formula & symmetry & functional & result \\
\hline
RbCaCuH4 & P21/m & r2SCAN & average net Bader charge per Rb atom 0.79 e; average net Bader charge per Ca atom 1.49 e; average net Bader charge per Cu atom 0.03 e; average net Bader charge per H atom -0.58 e \\
orthorhombic Mg$_{8}$Au$_{2}$In & Imm2 & r2SCAN & average net Bader charge per Mg atom 1.42 e; average net Bader charge per Au atom -4.00 e; average net Bader charge per In atom -3.36 e \\
rhombohedral Ca$_{4}$Rh$_{9}$Ga$_{5}$ & R$\bar{3}$m & r2SCAN & average net Bader charge per Ca atom 1.38 e; average net Bader charge per Rh atom -0.80 e; average net Bader charge per Ga atom 0.34 e \\
orthorhombic CaAgZn & Imm2 & r2SCAN & average net Bader charge per Ca atom 1.38 e; average net Bader charge per Ag atom -0.94 e; average net Bader charge per Zn atom -0.44 e \\
tetragonal Fe$_{2}$PdAu & P4/mmm & r2SCAN & average net Bader charge per Fe atom 0.61 e; average net Bader charge per Pd atom -0.44 e; average net Bader charge per Au atom -0.77 e \\
La2Ni4Ge3Si & P-4m2 & r2SCAN & average net Bader charge per La atom 1.54 e; average net Bader charge per Ni atom -0.46 e; average net Bader charge per Ge atom -0.39 e; average net Bader charge per Si atom -0.08 e \\
V2CrIr2CuAl2 & P-4m2 & r2SCAN & average net Bader charge per V atom 1.10 e; average net Bader charge per Cr atom 0.19 e; average net Bader charge per Ir atom -2.92 e; average net Bader charge per Cu atom -0.48 e; average net Bader charge per Al atom 1.97 e \\
orthorhombic Zr$_{2}$TiIr$_{2}$In$_{3}$ & Amm2 & r2SCAN & average net Bader charge per Zr atom 1.57 e; average net Bader charge per Ti atom 1.44 e; average net Bader charge per Ir atom -1.86 e; average net Bader charge per In atom -0.29 e \\
monoclinic BiIn$_{2}$GaS$_{6}$ & P2$_{1}$/m & r²SCAN+rVV10 & average net Bader charge per Bi atom 1.36 e; average net Bader charge per In atom 1.45 e; average net Bader charge per Ga atom 1.32 e; average net Bader charge per S atom -0.93 e \\
monoclinic La$_{4}$AsTe$_{2}$Se & P2/m & r²SCAN+rVV10 & average net Bader charge per La atom 1.54 e; average net Bader charge per As atom -1.87 e; average net Bader charge per Te atom -1.38 e; average net Bader charge per Se atom -1.54 e \\
orthorhombic MgAg$_{5}$ & Cmmm & r2SCAN & average net Bader charge per Mg atom 1.57 e; average net Bader charge per Ag atom -0.31 e \\
orthorhombic MgAu$_{2}$(SO$_{4}$)$_{4}$ & Fdd2 & r2SCAN & average net Bader charge per Mg atom 1.82 e; average net Bader charge per Au atom 1.33 e; average net Bader charge per S atom 4.06 e; average net Bader charge per O atom -1.30 e \\
Pd13Ge2 & P-1 & r2SCAN & average net Bader charge per Pd atom -0.10 e; average net Bader charge per Ge atom 0.64 e \\
orthorhombic La$_{2}$Pd$_{5}$Zn$_{3}$ & Ibam & r2SCAN & average net Bader charge per La atom 1.58 e; average net Bader charge per Pd atom -0.73 e; average net Bader charge per Zn atom 0.16 e \\
monoclinic W$_{2}$Mo$_{5}$ & C2/m & r2SCAN & average net Bader charge per W atom -0.12 e; average net Bader charge per Mo atom 0.05 e \\
orthorhombic Ba$_{3}$Ag$_{4}$Ga$_{4}$ & Immm & r2SCAN & average net Bader charge per Ba atom 1.25 e; average net Bader charge per Ag atom -0.71 e; average net Bader charge per Ga atom -0.23 e \\
triclinic C$_{10}$H$_{11}$ClN$_{2}$O$_{2}$S & P$\bar{1}$ & r²SCAN+rVV10 & average net Bader charge per C atom 0.38 e; average net Bader charge per H atom 0.14 e; average net Bader charge per O atom -1.20 e; average net Bader charge per N atom -1.32 e; average net Bader charge per S atom 0.01 e; average net Bader charge per Cl atom -0.26 e \\
monoclinic CHLiO$_{2}$ & C2/c & r²SCAN+rVV10 & average net Bader charge per Li atom 0.90 e; average net Bader charge per H atom 0.05 e; average net Bader charge per C atom 1.74 e; average net Bader charge per O atom -1.35 e \\
monoclinic K$_{2}$CeYTe$_{4}$ & P2/m & r²SCAN+rVV10 & average net Bader charge per K atom 0.79 e; average net Bader charge per Ce atom 1.71 e; average net Bader charge per Y atom 1.89 e; average net Bader charge per Te atom -1.30 e \\
orthorhombic Sc$_{5}$Pd$_{6}$Zn & Immm & r2SCAN & average net Bader charge per Sc atom 1.61 e; average net Bader charge per Pd atom -1.37 e; average net Bader charge per Zn atom 0.17 e \\
Ra2YbAg5S6 & C2/m & r2SCAN & average net Bader charge per Ag atom 0.34 e; average net Bader charge per Ra atom 1.52 e; average net Bader charge per Yb atom 1.82 e; average net Bader charge per S atom -1.10 e \\
monoclinic Sc$_{6}$As$_{2}$TeSe$_{3}$ & C2/m & r2SCAN & average net Bader charge per Sc atom 1.61 e; average net Bader charge per As atom -1.90 e; average net Bader charge per Te atom -1.34 e; average net Bader charge per Se atom -1.50 e \\
Cs6Fe2O5 & Cm & r²SCAN+U+rVV10 & average net Bader charge per Cs atom 0.77 e; average net Bader charge per Fe atom 1.14 e; average net Bader charge per O atom -1.38 e \\
orthorhombic CsKPdTe$_{2}$ & Imm2 & r²SCAN+rVV10 & average net Bader charge per Cs atom 0.72 e; average net Bader charge per K atom 0.80 e; average net Bader charge per Pd atom -0.23 e; average net Bader charge per Te atom -0.65 e \\